DFT results

r²SCAN predicts that CrV3S6 [P-1] has a bulk modulus B$_0$ of 69 GPa.
r2SCAN shifted to the HSE06 gap predicts that Cd$_3$O$_2$F$_2$ [No. 14] has an index of refraction at 589 nm for light polarized 44° from the c-axis of 1.90, a refractive index for 589 nm light polarised parallel to the b-axis of 1.93 and a refractive index at 589 nm for light polarized at 15° to a of 1.95.